DFT results

crystal	symmetry	case	theory	result
intermetallic Rh2AuSn2	P4/mbm	119Sn Mössbauer spectrum	DFT (r2SCAN)	isomeric shift of Sn referred to CaSnO3 or SnO2 1.53 mm/s; tin quadrupole splitting Δ 1.33 mm/s; Sn-site Vzz -15.3 ×10²¹ V/m²; Sn-site field-gradient asymmetry parameter 0.56
intermetallic NbCr4Sn	F-43m	119Sn Mössbauer spectrum	DFT (r2SCAN)	isomeric shift of Sn referred to CaSnO3 or SnO2 1.11 mm/s; tin quadrupole splitting Δ 0.00 mm/s
SnTi4C2P	P-6m2	119Sn Mössbauer spectrum	DFT (r2SCAN)	isomeric shift of Sn referred to CaSnO3 or SnO2 2.04 mm/s; tin quadrupole splitting Δ 2.54 mm/s; Sn-site Vzz -30.7 ×10²¹ V/m²; Sn-site field-gradient asymmetry parameter 0.00
CdSnBi2	I-42d	119Sn Mössbauer spectrum	r2SCAN+rVV10	isomeric shift of Sn referred to CaSnO3 or SnO2 2.14 mm/s; tin quadrupole splitting Δ -0.06 mm/s; Sn-site Vzz 0.75 ×10²¹ V/m²; Sn-site field-gradient asymmetry parameter 0.00
potassium zinc tin arsenide (K2Zn3SnAs4)	Cm	119Sn Mössbauer spectrum	r2SCAN+rVV10	isomeric shift of Sn referred to CaSnO3 or SnO2 1.77 mm/s; tin quadrupole splitting Δ 0.37 mm/s; Sn-site Vzz -4.33 ×10²¹ V/m²; Sn-site field-gradient asymmetry parameter 0.36
intermetallic LaPd4In2Sn	R-3m	119Sn Mössbauer spectrum	DFT (r2SCAN)	isomeric shift of Sn referred to CaSnO3 or SnO2 1.65 mm/s; tin quadrupole splitting Δ -0.37 mm/s; Sn-site Vzz 4.47 ×10²¹ V/m²; Sn-site field-gradient asymmetry parameter 0.00
intermetallic Mg2Ga2Sn	P4/mbm	119Sn Mössbauer spectrum	DFT (r2SCAN)	isomeric shift of Sn referred to CaSnO3 or SnO2 2.61 mm/s; tin quadrupole splitting Δ 0.37 mm/s; Sn-site Vzz -4.45 ×10²¹ V/m²; Sn-site field-gradient asymmetry parameter 0.00
Ti6SnBi2	P-62m	119Sn Mössbauer spectrum	DFT (r2SCAN)	isomeric shift of Sn referred to CaSnO3 or SnO2 1.72 mm/s; tin quadrupole splitting Δ 0.77 mm/s; Sn-site Vzz -9.31 ×10²¹ V/m²; Sn-site field-gradient asymmetry parameter 0.00
indium tin telluride (In2SnTe4)	P-42m	119Sn Mössbauer spectrum	r2SCAN+rVV10	isomeric shift of Sn referred to CaSnO3 or SnO2 3.78 mm/s; tin quadrupole splitting Δ 0.22 mm/s; Sn-site Vzz -2.67 ×10²¹ V/m²; Sn-site field-gradient asymmetry parameter 0.00
intermetallic LaYPt4Sn2	P-6m2	119Sn Mössbauer spectrum	DFT (r2SCAN)	isomeric shift of Sn referred to CaSnO3 or SnO2 1.54 mm/s; tin quadrupole splitting Δ -1.18 mm/s; Sn-site Vzz 14.3 ×10²¹ V/m²; Sn-site field-gradient asymmetry parameter 0.00
intermetallic La5Sn2Bi2	Cmce	119Sn Mössbauer spectrum	r2SCAN+rVV10	isomeric shift of Sn referred to CaSnO3 or SnO2 1.88 mm/s; tin quadrupole splitting Δ -1.10 mm/s; Sn-site Vzz 13.2 ×10²¹ V/m²; Sn-site field-gradient asymmetry parameter 0.12
ε-Ag3Sn	Pmmn	119Sn Mössbauer spectrum	DFT (r2SCAN)	isomeric shift of Sn referred to CaSnO3 or SnO2 2.12 mm/s; tin quadrupole splitting Δ -0.08 mm/s; Sn-site Vzz 0.99 ×10²¹ V/m²; Sn-site field-gradient asymmetry parameter 0.28
intermetallic NiRuZnSn	F-43m	119Sn Mössbauer spectrum	DFT (r2SCAN)	isomeric shift of Sn referred to CaSnO3 or SnO2 1.25 mm/s; tin quadrupole splitting Δ 0.00 mm/s
Mg12Ga6Sn	R-3	119Sn Mössbauer spectrum	DFT (r2SCAN)	isomeric shift of Sn referred to CaSnO3 or SnO2 2.06 mm/s; tin quadrupole splitting Δ 0.19 mm/s; Sn-site Vzz -2.35 ×10²¹ V/m²; Sn-site field-gradient asymmetry parameter 0.00
intermetallic MgIr2Sn	Fm-3m	119Sn Mössbauer spectrum	DFT (r2SCAN)	isomeric shift of Sn referred to CaSnO3 or SnO2 0.96 mm/s; tin quadrupole splitting Δ 0.00 mm/s
Ca2TiSnSi2O10	P-1	119Sn Mössbauer spectrum	DFT (r2SCAN)	isomeric shift of Sn referred to CaSnO3 or SnO2 -0.03 mm/s; tin quadrupole splitting Δ 1.21 mm/s; Sn-site Vzz -14.5 ×10²¹ V/m²; Sn-site field-gradient asymmetry parameter 0.22